First-principles data

Within r2SCAN+rVV10, the reaction La-O + H2O → La-OH + H-O of one molecule with one La-O bond in amorphous phase of La2Si2O7 (at one 2.64 Å bond picked as typical, with the attacked La bonded to 8 O, and the leaving O to 1 Si and 3 La at angles of 94°, 98° and 113° to the bond, at the transition state) (remark: a learned potential made the glass; other bonds change too; the attacked bond doesn't fully break; a higher saddle may lie on the way) is found to have a Bader effective charge of the La being attacked of 2.20 e, a net atomic charge of the leaving O from Bader analysis of -1.47 e, an atoms-in-molecules (AIM) net charge of the molecule's oxygen of -1.34 e and a net Bader charge on the transferring H of 0.62 e.